Computed values

We ran the RPA on formation and cohesion (on PBEsol's orbitals) on PdPtSi (space group Pnma) and found that its compound formation energy from RPA total energies is -0.72 eV/atom. We ran r²SCAN on orthorhombic Zr$_5$CsAs$_3$ (space group Cmcm) and found that its heat of formation is -0.62 eV/atom.